Simulation summary

Co2Ir4GaAl (space group P4/mmm) was studied in DFT-LDA, where its bulk modulus equals 279 GPa.
Within r2SCAN meta-GGA, BaPbCoGe2 (space group I4mm) is found to have a density of states within about 0.2 eV of the Fermi level of 0.527 states/eV per atom.
Within PET-OMAD-S (machine-learned potential), HfTa3CN2 (space group Imm2) is found to have a shear modulus (Hill average) of 146.8 GPa, a Young's modulus (Hill average) of 373.2 GPa, a Poisson's ratio (Hill average) of 0.271, a longitudinal speed of sound in a polycrystal of 5.591 km/s, a transverse speed of sound in a polycrystal of 3.134 km/s and an elastic Debye temperature of 452.5 K.
Within HSE06 hybrid DFT, K2TeBr4I2 (space group C2/m) is found to have a mean electron effective mass of 0.66 electron masses.
Within r2SCAN meta-GGA, ScSiNO2 (space group Imma) is found to have a mean electron effective mass of 0.87 electron masses.
Within r2SCAN meta-GGA, VIr3Ga2 (space group P4/mmm) (pressurized to 5 GPa) is found to have a bulk modulus of 285 GPa.
Within mBEEF, FeNi5 (space group Cmmm) (fixed FePd5 cell) is found to have a net magnetic moment of 1.2 μB per atom.
Within HSE06 hybrid DFT, Sr2CoCuP2 (space group P-6m2) is found to have a calculated band gap of 0.0 eV.
ScBr2I (space group P63/mmc) (on the lattice of GaBr2I) was studied in r2SCAN meta-GGA, where its mean distance to the nearest neighbour equals 2.982 Å and its mean distance from the Sc site to its 6 nearest neighbours equals 2.869 Å.
Sr2HfSnO6 (space group C2/m) was studied in MACE-MPA-0 (machine-learned potential), where its bulk modulus equals 150 GPa.
Within DFT (PBEsol), TiMo2TaSi4 (space group Pmm2) is found to have a volume of 15 Å³ per atom.
MgCu2SiSSe3 (space group Cm) (-0.8% biaxial strain parallel to (001)) was studied in DFT (PBEsol), where its mean electron effective mass equals 0.14 electron masses.
Within r2SCAN meta-GGA, Au7Zn2 (space group P-31m) (fixed Au7Ni2 cell) is found to have a calculated band gap of 0.0 eV.
Ba3Mg2Cu2As4 (space group P-3m1) was studied in SCAN, where its hole mass (harmonic mean over directions) equals 0.136 m_e.
InScGe2O7 (space group C2) (fixed YScGe2O7 cell) was studied in r2SCAN meta-GGA, where its bulk modulus equals 130 GPa.
PtAs (space group P63/mmc) was studied in r2SCAN meta-GGA, where its density equals 12.60 g/cm³, its mean distance to the nearest neighbour equals 2.623 Å, its lattice constant a equals 3.877 Å, its lattice constant c equals 5.466 Å and its mean distance from the As site to its 6 nearest neighbours equals 2.623 Å.